{"formula": "perovskite superlattice with SrTiO3 and CaHfO3 layered parallel to the (111) plane", "case": "alternating layers 1 and 1 cation planes thick, mechanically free", "xc": "r²SCAN+rVV10", "remark": "not checked against measurements", "energy of formation from the perovskites, 0.5 SrTiO3 + 0.5 CaHfO3 [meV per formula unit]": 132.5}